Computed values

| formula | space group | case | theory | remark | surface energy [J/m2] | experiment |
|---|---|---|---|---|---|---|
| PbSnSe2 | R-3m | (11-20) surface, 4.3 Å film | PET-OMat-S (machine-learned potential) | - | 0.15 | - |
| TaNb3AsP3 | Cm | (010) surface plane, 5.0-Å-thick slab | PET-OMat-S (machine-learned potential) | - | 2.41 | - |
| zirconium(IV) oxide | P4_2/nmc | (100) surface plane, 9.0-Å-thick slab | DFT (LDA) | doubtful: it includes the strain energy of another functional's geometry | 1.77 | ZrO2 (tetragonal, P42/nmc): mean surface energy 0.9 J/m² (powder, nanostructure, surface enthalpy, nanocrystalline, area from XRD crystallite size, oxide melt solution calorimetry) |
| α-quartz silicon(IV) oxide | - | (0001) surface plane, 9.1-Å-thick slab | DFT-r2SCAN | doubtful: it includes the strain energy of another functional's geometry | 2.57 | SiO2 (quartz, P3121): mean surface energy 0.78 J/m² (powder) |